Task: estimate the harmonic transition-state theory on r²SCAN+rVV10//rev-vdW-DF2 result for CH$_3$OH* → CH$_3$O* + H* on Al/Co-terminated CoAl(110) (remark: the same calculation in rev-vdW-DF2 missed its lab check on barriers; the slab's lower magnetic state isn't used).
Answer: log10 k$_{fwd}$ (s⁻¹) at 200 °C 10.5, log10 k$_{fwd}$ (s⁻¹) at 300 °C 10.9, log10 k$_{fwd}$ (s⁻¹) at 400 °C 11.2, log10 of the site-normalized backward rate constant in s⁻¹ at unit coverages, 300 °C -2.6 and common logarithm of the reaction probability per molecule striking the surface from the gas at 300 °C -0.1